DFT results

the bismuth antimonide Bi3Sb (No. 6) (+2.25% uniaxial strain along [001]) was studied in HSEsol, where its calculated energy band gap equals 0.00 eV.

ordered WTiS1.5Se2.5 (No. 156) was studied in GFN1-xTB (tight binding), where its DOS near EF (about ±0.4 eV) equals 0.561 states/eV per atom.